Computed values

ruthenium (0001) bearing a complete H adlayer in the fcc positions, surface Ru atom (bonded to 2 H and 9 Ru, and to Al of the adsorbate; level with the adsorbate-free surface's top heavy atom; one of 2 alike) beside reacted AlMe2(OiPr) (split into C4H10AlO (on Ru) and CH4 (with H from the slab, with no bond to the surface)), surface coverage 0.99 nm⁻² | r2SCAN on r2SCAN+rVV10 geometries (remark: other products may be lower) | ground-state QTAIM charge of Ru -0.24 e | Bader charge on Ru in the core-hole state, including the charge of the hole -0.49 e